{"compound": "AlCuAgPt", "space_group": "#47", "system": "-1.6% (001) biaxial strain", "method": "r²SCAN", "lattice parameter a [Å]": 3.497, "unit-cell parameter b [Å]": 3.836, "unit-cell edge length c [Å]": 4.230, "D_calc [g/cc]": 11.52, "average nearest-neighbor distance [Å]": 2.595, "minimum first-shell coordination distance d_min of Ag [Å]": 2.595}
{"compound": "Co₅W", "space_group": "#189", "method": "r²SCAN", "remark": "doubtful: it includes the strain energy of another functional's geometry", "formation enthalpy [eV/atom]": 0.16}
{"compound": "Cr2BiTe6", "space_group": "P-31m", "method": "LDA", "formation enthalpy [eV/atom]": -0.06}
{"compound": "Li₅NBr₂", "space_group": "#71", "method": "HSE", "calculated lowest direct band-gap energy E_dir [eV]": 3.536}
{"compound": "ordered Hg₀.₅Zn₀.₅Te", "space_group": "#186", "method": "PET-OMAD-S (machine-learned potential)", "average volume per atom [Å^3/atom]": 31.2}
{"compound": "GaPd₉Sc₂", "space_group": "#123", "method": "r²SCAN", "D_calc [g/cc]": 10.07, "average nearest-neighbor distance [Å]": 2.767, "lattice parameter a [Å]": 3.963, "unit-cell edge length c [Å]": 11.73, "average of the 12 shortest interatomic distances from the Pd site [Å]": 2.790}
{"compound": "CuTi2Te4", "space_group": "C2/m", "method": "optB88-vdW", "remark": "doubtful: it includes the strain energy of another functional's geometry", "formation enthalpy [eV/atom]": -0.55}
{"compound": "Pd₂ScCaAs₂", "space_group": "#164", "method": "PET-OMat-S (machine-learned potential)", "minimum optical phonon frequency ω_min at the Γ point (imaginary modes negative) [cm-1]": -62.27}
{"compound": "Ga₄BP₅", "space_group": "#160", "system": "P = 6 GPa", "method": "GGA-PBEsol", "average volume per atom [Å^3/atom]": 17.4}
{"compound": "Co₄RuZr", "space_group": "#216", "system": "+2% (001) biaxial strain, out-of-plane dimension fixed", "method": "SevenNet-0 (machine-learned potential)", "strain energy [meV/atom]": 12.02, "half-trace of the in-plane stress tensor (compression negative) [GPa]": 7.260}
{"compound": "AuNa₄I₅", "space_group": "#166", "method": "r²SCAN", "mh* (harmonic average over directions) [mₑ]": 0.967}
{"compound": "Ag₂PdPtFe₆", "space_group": "#99", "method": "MACE-MPA-0 (machine-learned potential)", "C44 [GPa]": 82.62, "Poisson's ratio νH in the Hill approximation": 0.322, "vL (polycrystal) [km/s]": 4.640, "polycrystalline shear wave velocity [km/s]": 2.377, "Debye temperature ΘD from the average sound velocity [K]": 328.4}